SiO<sub>2</sub> film on Si<sub>3</sub>N<sub>4</sub>, added Na atom (bonded to 6 O at 2.37 to 2.73 Å; 2.9 Å into the amorphous SiO2 from the interface) at interstitial Na (charge +1; 2.9 Å into the amorphous SiO2 from the interface) in a stack; r2SCAN ΔSCF on HSE06 geometries (remark: atoms' shifts narrowly missed their lab check; one small model of the interface); Na 1s core-electron binding energy shift (ΔCEBE) from gas-phase NaCl (vacuum-level reference) to the solid (amorphous Si<sub>3</sub>N<sub>4</sub> VBM reference): -7.35 eV